{"compound": "Mg3RhAg2", "space_group": "No. 123", "method": "MS-PBEl", "DOS within ~0.2 eV of EF [states/eV per atom]": 0.293}